Calculated properties

Crystal	Case	Functional	Remark	Peak electron-impact total ionization cross section (TICS) [Å²]
gaseous SnMe3(Me-amd)	name: (N,N'-dimethylacetamidinato)trimethyltin	binary-encounter-Bethe (BEB) theory on Hartree-Fock orbitals with an ωB97M-V threshold	this method missed its lab check	27.1
gaseous ZnEt(OiPr)	name: ethyl(isopropoxo)zinc	binary-encounter-Bethe (BEB) theory on G0W0 levels//ωB97X-D3(BJ)	this method missed its lab check	19.3